Calculated properties

- gas-phase oxidative addition WCp2 + HBr → WHCp2Br: PW6B95-D3(BJ)//ωB97X-D3(BJ) (remark: the same calculation in ωB97M-V missed its lab check on transition metals' reaction enthalpies; strong spin-orbit coupling is left out) 298 K reaction enthalpy -244.5 kJ/mol
- (100)-oriented LiF surface, ligand transfer F* + HI → I* + HF, which hands I to a top Li atom (originally bonded to 5 F), 1.18 nm^2 surface supercell: ωB97M-V//r2SCAN+rVV10 (remark: r2SCAN+rVV10 missed its lab check on barriers; a higher saddle may lie on the way; no saddle was found; the ligand ends on another atom) effective activation energy Ea,eff (largest uphill climb from any state to a later one, desorption included) 0.59 eV
- Ga3AlP4 (space group P-43m), La on Ga's site, an ordered alloy, in the growth that favours it most, with chemical potentials relative to the elements of -2.62 eV for La and -0.05 eV for Ga: r2SCAN with HSE06 band edges (remark: not converged with the cell's size; the defect may not keep this charge in a larger cell; not checked against measurements) formation energy at the VBM for charge state +2 3.65 eV, formation energy at the VBM for charge state -1 5.51 eV
- aqueous reaction of [Ag(C3H4N2)(H2O)2]⁺ with C3H4N2 to form [Ag(C3H4N2)2]⁺ and 2 H2O, ligand, in any protonation state: imidazole: ωB97M-V/SMD//B3LYP-D4 with 12 explicit outer waters (remark: this method missed its lab check; the method's mean absolute error on like measurements is 2.5 log units) log₁₀ K_bind (25 °C) 6.0, ΔrG⦵(25 °C) -34.5 kJ/mol
- dissociation of adsorbed NbI5 into NbI4* and I* on Si-terminated NbSi2(10-12) bearing 6.5 CH3 per nm², cell cross-section 1.53 nm^2: harmonic transition-state theory on RPBE//rev-vdW-DF2 (remark: the barrier may be far too high, as the path may not begin at the reactant's lowest pose; the surface itself rearranges; the layer rearranges into a higher form than its reference, and a lower one may exist; may include a further rebuilding of the surface; may be too fast, as any rise to the separated fragments isn't counted) log10(reaction probability per collision from the gas) at 300 °C, site blocking by the layer ignored -44.2
- hydrogen-terminated 4H-SiC(0001) with one Si-H bond per top-layer Si atom, etch step (*C)3SiH + H2O2(g) → (*C)2SiH(OH) + *C(OH) (H2O2 breaking the Si-C back bond), supercell cross-section 0.98 nm²: rev-vdW-DF2//r2SCAN+rVV10 (remark: not checked against measurements; on the hexagonally stacked one of this polytype's two terraces) initial-state adsorption energy Ead (negative for binding) -0.16 eV
- the gas-phase oxidative addition Rh(Me-amd)(CO)2 + H2O → RhH(Me-amd)(OH)(CO)2, Me-amd: N,N'-dimethylacetamidinate: transition-state theory with Eckart tunneling on PBE0-D3(BJ)//ωB97X-D3(BJ) (remark: the same calculation in ωB97M-V missed its lab check on rates; may be far slower at low pressure) base-10 logarithm of the limiting high-pressure rate constant k∞ in cm³ molecule⁻¹ s⁻¹ at 100 °C -38.0, base-10 logarithm of the limiting high-pressure rate constant k∞ in cm³ molecule⁻¹ s⁻¹ at 200 °C -32.9, base-10 logarithm of the limiting high-pressure rate constant k∞ in cm³ molecule⁻¹ s⁻¹ at 300 °C -29.5, base-10 logarithm of the limiting high-pressure rate constant k∞ in cm³ molecule⁻¹ s⁻¹ at 400 °C -27.0
- C vacancy with added H near the interface of nitrided SiO2 on the polar faces of 4H-SiC, 3.8 Å from interface 1 into the 4H-SiC, Si-face (0001) 4H-SiC in contact with nitrided SiO2: HSE06 (remark: one site in one model) total spin moment in charge state 0 1 μ_B, minimum bond length at the H atom (H–Si bond), charge state 0 1.473 Å, atomic charge of H in the intrinsic atomic orbital basis, charge state 0 -0.14 e, Hirshfeld spin population of the most spin-polarized atom, Si, charge state 0 0.33 μ_B
- beta-Ga2O3, Ge_Ga-Fe_Ga associate, charge +1, spin 5/2, on the Ga site with 4 O at a mean 1.84 Å and the Ga site with 6 O at a mean 2.00 Å, about C1 symmetry, nucleus: O with 2 Ga at 1.84 to 1.93 Å and 1 Fe at 1.95 Å, 1.95 Å from the atom with the most spin: r2SCAN on HSE06 geometries nuclear quadrupole coupling constant of ¹⁷O 4.40 MHz, site spin magnetisation (Voronoi-cell integration) 0.155 electrons
- PF3 adsorbed on Si-terminated MnP-structured RhSi(011) (b < a < c) precovered with 12.6 Si nm⁻², cell cross-section 1.58 nm^2: RPBE//rev-vdW-DF2 (remark: the same calculation in rev-vdW-DF2 missed its lab check on clean surfaces; the search may have missed a lower arrangement of the layer) E_ads (negative if bound) 0.16 eV, adsorption energy relative to that on the clean surface (positive = destabilized) 0.75 eV
- clean germanium (111) surface with a 2×2 array of adatoms, neutral Sb atom on Ge's site, periodic surface cell, 1.66 nm²: rev-vdW-DF2//r2SCAN+rVV10 (remark: r2SCAN+rVV10 missed its lab check; its electronic state is in doubt) ΔE_seg(L6→L2), negative for favourable segregation -0.57 eV
- luzonite Ga3AlAs4, point defect Mo_i, ordered alloy: DD-RSH-CAM (remark: a lower state may be missing; less sure for a partly filled d or f shell; this method missed its lab check) transition level ε(2+/+) measured from the VBM 0.47 eV, transition level ε(2+/+) measured down from the CBM 1.42 eV, transition level ε(+/0) measured from the VBM 0.94 eV, transition level ε(+/0) measured down from the CBM 0.95 eV
- α-Al2O3, vanadium at the Al position, charge 0, spin 1, about C3 symmetry, nucleus: Al with 6 O at 1.84 to 1.98 Å, 3.24 Å from the atom with the most spin, mean of 3 alike: PBEsol on HSE06 geometries (remark: the isotropic part lacks core polarization) ²⁷Al isotropic hyperfine coupling constant 7.34 MHz, b(²⁷Al) = (A∥ − A_iso)/2 0.78 MHz
- reaction TiCpCl3* → TiCpCl2* + Cl* on Si-terminated C54-TiSi2(111) precovered with 8.8 Cl per nm², cell cross-section 1.36 nm^2: optB88-vdW//rev-vdW-DF2 (remark: the same calculation in rev-vdW-DF2 missed its lab check on clean surfaces' barriers; the layer has a lower arrangement that the search missed; the surface itself rearranges; counts from the reactant's rearranged layer; the top may be too high, as its layer is in a higher form than the reactant's; the search may have missed a lower arrangement of the layer; may include a further rebuilding of the surface; no saddle, and the path may rise further) peak energy of the proposed reaction pathway with respect to the gaseous reactant 1.28 eV
- amorphous Ga-Zn-O with Ga:Zn = 1:2, Zn atom (with a share of the trapped electrons; neighbours O at 1.89 and 1.99 Å; nearest metal Zn at 2.41 Å; 4.13 Å from the defect) at interstitial H (charge -1; as a hydroxyl; nearest metals Ga at 2.4 Å, Ga at 2.6 Å, Zn at 2.6 Å, Zn at 2.8 Å and Zn at 3.0 Å): HSE06 on r2SCAN geometries (remark: such values missed their lab check; a learned potential made the glass; metals trap two of the electrons, and in HSE06 such forms are almost never as stable as charge +1) ⁶⁷Zn quadrupolar coupling constant C_Q 49.1 MHz, EFG asymmetry parameter η 0.44
- C (space group Fd-3m), Mg on C's site next to N on C's site, charge +1, spin 1, about C3v symmetry, nucleus: C with 4 C at 1.53 to 1.54 Å, 3.7 Å from the atom with the most spin, mean of 6 alike: HSE06 smallest-magnitude principal component of the carbon-13 HFC tensor 1.73 MHz, principal ¹³C hyperfine coupling constant of intermediate magnitude 1.86 MHz, largest-magnitude principal value of the ¹³C hyperfine tensor 4.19 MHz, core-polarization contribution to the ¹³C isotropic hyperfine coupling constant -0.64 MHz
- (NH2 + H)/GaN(10-10) (1 NH2 per top Ga site, 1 H per top N site), etch step *Ga + *NH2 + HF(g) + HF(g) → *Ga-F + HF(g) + NH3(g) (HF turning NH2 into NH3, with a second HF as the proton's relay), supercell cross-section 0.99 nm²: RPBE//r2SCAN+rVV10 (remark: not checked against measurements) reaction energy ΔEr (free reactants → free products) -1.08 eV, energy of the adsorbed products relative to the separated reactants -1.30 eV, E(both gaseous products desorbed) − E(both adsorbed) 0.22 eV
- In-Ga-Zn oxide (amorphous, 2:1:3 metal atomic ratio), O atom (neighbours Zn at 1.92 Å (which has 4 O), Zn at 1.93 Å (4 O), In at 2.08 Å (5 O); 2.77 Å from the defect) at an O vacancy holding one H (charge -1; as H on metal; the missing O was bonded to 3 In and 1 Zn; nearest metals In at 2.0 Å, In at 2.1 Å, Zn at 2.4 Å, Zn at 3.2 Å and Zn at 3.2 Å): r2SCAN ΔSCF (remark: not checked against measurements; a learned potential made the glass; it may ionize in a larger cell; metals trap two of the electrons, and in HSE06 such forms are almost never as stable as charge +1; includes a lasting rearrangement of the glass; without the cell's charged background, about 0.2 eV higher per unit of positive charge) O 1s core-level binding energy shift relative to the O average in the defect-free film -1.12 eV
- amorphous In-Zn-O with In:Zn = 1:1, In atom (bonded to 6 O; to 5 O without the defect; 2.68 Å from the defect) (the lower in coupling of 2 such) at interstitial H (charge -1; as a hydroxyl; nearest metals Zn at 2.6 Å, Zn at 2.6 Å, In at 2.7 Å, In at 2.7 Å and Zn at 3.0 Å): r²SCAN (remark: such values missed their lab check, which had only other elements; a learned potential made the glass; it may ionize in a larger cell; metals trap two of the electrons, and in HSE06 such forms are almost never as stable as charge +1; includes a lasting rearrangement of the glass) C_Q(¹¹⁵In) -171 MHz, EFG asymmetry parameter η 0.20
- bimolecular gas-phase addition step HCOOH + MoO2Cl2 → MoO(HCOO)(OH)Cl2: ωB97M-V//ωB97X-D3(BJ) (remark: not checked against measurements) 298 K reaction enthalpy 0.4 kJ/mol, molar Gibbs energy change on reaction at 100 °C and a pressure of 1 bar 66.1 kJ/mol, molar Gibbs energy change on reaction at 200 °C and a pressure of 1 bar 83.5 kJ/mol, molar Gibbs energy change on reaction at 300 °C and a pressure of 1 bar 100.6 kJ/mol, molar Gibbs energy change on reaction at 400 °C and a pressure of 1 bar 117.4 kJ/mol
- (2×1)-reconstructed silicon (100) surface with one chlorine atom bonded to each dimer atom, one impact of a neutral 25 eV Xe atom, normal incidence, aimed 0.1 Å from the highest Si atom, on a line passing 0.75 Å from an Cl 1.9 Å above the top and 0.10 Å from an Si at the top, slab at 0 K: r2SCAN molecular dynamics (remark: one trajectory, not a mean) final kinetic energy of the remaining atoms after 654 fs 4.78 eV, end-of-run PE gain (after 654 fs) 8.63 eV, energy lost to the surrounding solid (modeled as damping) by the end of the simulation at 654 fs 8.81 eV
- InAlP2 (space group P-4m2, no. 115), point defect Ag_In: HSE06 zero-phonon energy for electron capture at a centre of charge -1 1.25 eV, lattice relaxation energy for electron capture by the -1 charge state 0.17 eV, mean phonon energy ħω for electron capture at q = -1 37 meV, lower limit on the Huang–Rhys factor for electron capture by a center of charge -1 4.6, classical ΔEb for nonradiative electron capture at charge -1 1.74 eV, vertical emission energy for radiative electron capture by the -1 state 1.09 eV
- In-Ga-Zn oxide (amorphous, 2:3:1 metal atomic ratio), O atom (bonded to 2 In and 2 Ga; to 1 In and 2 Ga without the defect; 3.99 Å from the defect) at an O vacancy (charge +2; the missing O was bonded to 2 In, 1 Ga and 1 Zn; nearest metals In at 2.0 Å, Zn at 2.0 Å, In at 2.4 Å, Ga at 2.6 Å and Ga at 3.6 Å): r²SCAN (remark: such values missed their lab check; a learned potential made the glass) ¹⁷O quadrupolar coupling constant C_Q 3.19 MHz, EFG asymmetry parameter η 0.80
- pristine titanium (0001) substrate, C atom (in C4H10NSi; bonded to 3 H and N; one of 2 alike) of reacted SiMe2(NMe2)2 (split into C4H10NSi (on Ti), 2 × H (on Ti) and C2H6N (on Ti)), adsorbed at an areal density of 0.84/nm²: RPBE ΔSCF on r2SCAN+rVV10 geometries (remark: its lab check passed, but had no case like this; other products may be lower; the hole is probably overscreened in this small cell; a charge-transfer final state, so the main line may lie higher) binding energy of the C 1s photoemission line (zero at the Fermi level, calibrated using one measured line) 286.06 eV